First-principles data

Q: What does RPBE ΔSCF on r2SCAN+rVV10 geometries give for a surface Cu atom (bonded to 9 Cu, and to Cl of the adsorbate; level with the adsorbate-free surface's top heavy atom) beside intact adsorbed BCl2 on bare Cu(111) slab (areal coverage of 1.14 per square nanometer) (remark: its lab check passed, but had no case like this)?
A: The Cu 2p3/2 binding energy (referenced to the Fermi level, calibrated to one measured line) is 932.54 eV and the XPS chemical shift of Cu 2p3/2 from the substrate component is -0.27 eV.